First-principles data

rhombohedral SbI3
functional: r²SCAN+rVV10
average QTAIM atomic volume of Sb: 23.0 Å³
average QTAIM atomic volume of I: 47.0 Å³

gadolinium platinum germanide (GdPt2Ge2) in P4/nmm, No. 129
functional: r2SCAN
average QTAIM atomic volume of Gd: 17.6 Å³
average QTAIM atomic volume of Pt: 22.6 Å³
average QTAIM atomic volume of Ge: 15.1 Å³

Ba6TeSe3Cl2 in C2/m
functional: r²SCAN+rVV10
average QTAIM atomic volume of Ba: 29.8 Å³
average QTAIM atomic volume of Te: 52.6 Å³
average QTAIM atomic volume of Se: 42.0 Å³
average QTAIM atomic volume of Cl: 35.3 Å³

magnesium nickel arsenide (MgNiAs) in R-3m, No. 166
functional: r2SCAN
average QTAIM atomic volume of Mg: 5.8 Å³
average QTAIM atomic volume of Ni: 14.1 Å³
average QTAIM atomic volume of As: 26.7 Å³

scandium gold germanide (Sc4Au3Ge) in R-3m, No. 166
functional: r2SCAN
average QTAIM atomic volume of Sc: 11.3 Å³
average QTAIM atomic volume of Au: 27.2 Å³
average QTAIM atomic volume of Ge: 28.2 Å³

bismuth nickel iridium oxide (BiNiIrO6) in P4_2nm, No. 102
functional: r²SCAN+U
average QTAIM atomic volume of Bi: 13.4 Å³
average QTAIM atomic volume of Ni: 8.7 Å³
average QTAIM atomic volume of Ir: 11.2 Å³
average QTAIM atomic volume of O: 11.9 Å³

palladium silver telluride (Pd4Ag3Te) in I4/mmm, No. 139
functional: r2SCAN
average QTAIM atomic volume of Pd: 16.6 Å³
average QTAIM atomic volume of Ag: 16.0 Å³
average QTAIM atomic volume of Te: 19.4 Å³

Ba3CuIn in C2/m
functional: r2SCAN
average QTAIM atomic volume of Ba: 41.0 Å³
average QTAIM atomic volume of Cu: 31.2 Å³
average QTAIM atomic volume of In: 59.0 Å³

calcium ruthenium oxide (CaRu2O6) in Pnma, No. 62
functional: r2SCAN
average QTAIM atomic volume of Ca: 11.3 Å³
average QTAIM atomic volume of Ru: 9.9 Å³
average QTAIM atomic volume of O: 12.2 Å³

CuZn2 intermetallic in Pnma, No. 62
functional: r2SCAN
average QTAIM atomic volume of Cu: 13.0 Å³
average QTAIM atomic volume of Zn: 12.9 Å³

C4H7NO2S in P2_12_12_1, No. 19
functional: r²SCAN+rVV10
average QTAIM atomic volume of C: 7.4 Å³
average QTAIM atomic volume of H: 4.8 Å³
average QTAIM atomic volume of O: 17.0 Å³
average QTAIM atomic volume of N: 10.3 Å³
average QTAIM atomic volume of S: 25.3 Å³

neodymium chromium sulfide (NdCrS3) in Pnma, No. 62
functional: r2SCAN
average QTAIM atomic volume of Nd: 17.9 Å³
average QTAIM atomic volume of Cr: 9.7 Å³
average QTAIM atomic volume of S: 22.8 Å³